Within RPBE, scheelite-type HfGeO4 is found to have a heat of formation of -2.34 eV per atom.